r²SCAN predicts that Ga11Ti2V11O48 [P1] has a bulk modulus B0 of 170 GPa.
r²SCAN gives LiRu7Rh4 [P-6m2] a bulk modulus B0 of 239 GPa.
r²SCAN gives CuSbTe2 (copper antimony ditelluride) [P3m1] a bulk modulus B0 of 54 GPa.
r²SCAN predicts that ordered In0.875Ga0.125Se [R3m] has a bulk modulus B0 of 20 GPa.
r²SCAN predicts that Li3LaSb2 [P-3m1] has a bulk modulus B0 of 43 GPa.
r²SCAN predicts that Sr2Bi2O5 [Pnma] has a bulk modulus B0 of 50 GPa.
r²SCAN gives Cu3As [I-43d] a bulk modulus B0 of 113 GPa.
r2SCAN+U gives Nb2VO4 [Cm] a bulk modulus B0 of 175 GPa.
r²SCAN predicts that LiSnBi3 [R3m] has a bulk modulus B0 of 26 GPa.
r²SCAN predicts that α-molybdic anhydride [Pnma] has a bulk modulus B0 of 42 GPa.
r²SCAN predicts that CaNi2Si2 [I4/mmm] has a bulk modulus B0 of 114 GPa.
r²SCAN predicts that Be2B2O5 [Cmc2_1] has a bulk modulus B0 of 176 GPa.
r2SCAN+rVV10 predicts that Y2S3 [Pnma] has a bulk modulus B0 of 87 GPa.
r²SCAN gives La4Al3 [I4/mmm] a bulk modulus B0 of 40 GPa.
r²SCAN predicts that pyrite-type nickel diarsenide has a bulk modulus B0 of 127 GPa.
r²SCAN gives HfTa4Fe6Sb5 [I-4] a bulk modulus B0 of 178 GPa.